Computed values

Calculations on a (110) film of MnAu8Cu2 (about 8 Å thick (on the ordered crystal's own axes)) with PBEsol yield a work function of 4.92 eV.

Calculations on the (100) surface of CrRu3 [Imm2] (6.7 Å film) with r2SCAN (remark: doubtful: the cells may be in different spin or electronic states, so their differences needn't come from the stated change) yield a work function of 4.30 eV.

With SOGGA, we obtain for a freestanding sheet of orthorhombic AuF₂ [#64] (1 layer) a work function of 6.38 eV.

With LDA, we obtain for the (11-20) surface of TaGe2 [P6222] (9.1 Å film) a work function of 4.41 eV.

Calculations on rhombohedral InCrO₂ (11-20) [#166] (7.5 Å film) with PBEsol yield a work function of 4.10 eV.

With r2SCAN+rVV10, we obtain for rock-salt SnAs (110) (12.1 Å film) a work function of 4.65 eV.

Calculations on TlSe-type InGaTe₂ (100) [#140] (16.5 Å film) with PBEsol yield a work function of 4.64 eV.

Calculations on tetragonal IrCo₂Al (110) [#123] (7.4 Å film) with HSE06 yield a work function of 4.38 eV.